Simulation summary

Formula  System  Theory  Remark  Result
amorphous gallium-zinc oxide (2:1 Ga:Zn)  O atom (bonded to 3 Ga; 3.11 Å from the defect) at an O vacancy (charge +2; the missing O was bonded to 1 Ga and 2 Zn; nearest metals Ga at 1.9 Å, Zn at 2.9 Å, Ga at 2.9 Å, Zn at 3.0 Å and Zn at 3.1 Å)  LAK on r2SCAN geometries  such values missed their lab check; a learned potential made the glass; the sign means little, as η is near 1  quadrupole coupling C_Q of ¹⁷O 4.14 MHz
the gas-phase dissociative electron attachment e⁻ + SiMeBr3 → SiBr3⁻ + CH3  -  r2SCAN-D4//ωB97X-D3(BJ)  not checked against measurements  thermochemical threshold energy at 0 K 0.60 eV
model of the native oxide film on cobalt, wurtzite CoO(0001) with bridging OH at a surface density of 5.7 nm⁻²  reaction [C2H3O2]* + MoCl5 → Cl* + [C2H3O2]MoCl4* at a full inhibitor layer of acetic acid (bound by AcOH + OH* → C2H3O2* + H2O; 5.7 per nm²), 1.40 nm² cell, gas at 10 Pa  transition-state theory on optB88-vdW//r2SCAN+rVV10  not checked against measurements; from a constrained structure, not a true saddle; its electronic state is in doubt; the adsorbed precursor is ionized, so this holds only at about one per cell; this method nearly closes the oxide's gap; with estimated vibrations  Arrhenius activation energy of the reaction from the adsorbed state (400 °C) 0.96 eV; log10 of the rate constant of the reaction from the adsorbed state in s⁻¹ (400 °C) 5.1; log10 of the forward rate per site in s⁻¹, ignoring the reverse reaction (400 °C) -0.1
wurtzite GaN  Ga-site Au (AuGa), in its lowest form at each charge  DD-r2SCAN  not checked against measurements  lowest principal value of the elastic dipole (positive if it expands the crystal) (charge 0) 7.2 eV; middle principal value of the elastic dipole (positive if it expands the crystal) (charge 0) 7.8 eV; highest principal value of the elastic dipole (positive if it expands the crystal) (charge 0) 15.3 eV
amorphous Al2O3 film surface with an areal OH density of 7.2/nm²  reaction O-H* + WF6 → O-WF5* + HF at a full inhibitor layer of acetic acid (bound by AcOH + OH* → C2H3O2* + H2O; 5.4 per nm²), less one molecule per cell,, 1.11 nm² cell  r2SCAN+rVV10  one patch of a glass that a learned potential made; the reference layer relaxed to a lower form; the slab has a lower form  reacting H-F distance at the transition state 1.05 Å; reacting W-O distance at the transition state 2.21 Å; reacting O-H distance at the transition state 1.34 Å; reacting W-F distance at the transition state 2.38 Å
F at an interstitial site in amorphous In-Ga oxide (In:Ga = 2:1 at. ratio)  at a site where it rests at charge -1 as a fluoride ion, with F bonded to Ga at 1.93 Å, In at 2.18 Å, In at 2.48 Å, Fermi level at the conduction band minimum, against ½F2  DFT (r2SCAN)  a learned potential made the glass; not checked against measurements; one site in one model; includes a lasting rearrangement of the glass  formation energy (charge -1) -2.58 eV
gaseous AlC13H29N2O2, the monomer of Al2(C12H26N2O2)2(Me)2 (C12H26N2O2 has SMILES CN(C)CCN(CC(C)(C)[O-])CC(C)(C)[O-])  from the crystal with space group P21/c, 2 formula units per primitive cell  rev-vdW-DF2  -  dipole moment 6.11 D
α-cristobalite SiO2(101) terminated by 4.9 non-geminal single silanol groups per nm²  reaction O-H* + SiMe3(OMe) → O-SiMe3* + MeOH (first ligand exchange), 1.63 nm² cell  ωB97M-V//r2SCAN+rVV10  not checked against measurements  adsorption energy before reaction (negative if bound) -0.84 eV; reaction energy (from the separated reactants to the separated products) -0.48 eV; reaction energy (from the separated reactants to the adsorbed products, before desorption) -1.27 eV; desorption energy of the gaseous product 0.79 eV
SiBCN (amorphous, 8 at% H, model formula Si28B24N54C8H10)  one CO2 molecule  rev-vdW-DF2 on r2SCAN+rVV10 geometries  not checked against measurements; the glass is a bond-switching model; for the intact gas, which may also react with the glass; may be too low, as a cell with no path isn't counted; in some cells the gas reacts beyond the saddle  barrier to permeation (highest point of the easiest path through the glass, relative to the free gas, median over 3 cells) 0.95 eV; barrier to diffusion (highest point of the easiest path through the glass, relative to the lowest site, median over 3 cells) 1.38 eV
clean TiN(100) surface  reaction RuCp2 → C10H9Ru* + H* (by C-H scission, with the H going to the surface's N; RuCp2 = bis(cyclopentadienyl)ruthenium) at a full inhibitor layer of 3-hexyne (bound by hexyne → C6H9* + ½ H2; 2.8 per nm²), 1.78 nm² cell  optB88-vdW//r2SCAN+rVV10  not checked against measurements; a spectator ligand has slipped on or left its metal; an unconfirmed saddle  transition-state energy (relative to the separated reactants) 2.62 eV; shift of the transition-state energy by the inhibitor (inhibited less uninhibited surface, each at its best site) 2.31 eV
unsupported 3-cation-layer (001) slab cleaved from ferroelectric o-HfO2 (Pca21)  polar axis c, bare  one-shot HSE06 on r2SCAN+rVV10 orbitals and geometries  not checked against measurements; it may have no barrier to the lower form; only metastable; the k-mesh can miss a band edge  ionisation energy (polarization's positive face) 5.35 eV; ionisation energy (polarization's negative face) 7.97 eV; electron affinity (polarization's positive face) 2.11 eV; electron affinity (polarization's negative face) 4.73 eV; computed band gap (counting any surface states) 3.24 eV
BH adsorbed on Ir(211)  1.09 nm² cell  rev-vdW-DF2  -  mean formation energy per adsorbate (0.9 per nm², against BH3(g) and H2(g)) -2.54 eV; mean formation energy per adsorbate (5.5 per nm², against BH3(g) and H2(g)) -2.34 eV; mean formation energy per adsorbate (9.1 per nm², against BH3(g) and H2(g)) -2.18 eV; mean formation energy per adsorbate (11.0 per nm², against BH3(g) and H2(g)) -2.14 eV; mean formation energy per adsorbate (16.4 per nm², against BH3(g) and H2(g)) -1.97 eV; mean formation energy per adsorbate (18.3 per nm², against BH3(g) and H2(g)) -1.86 eV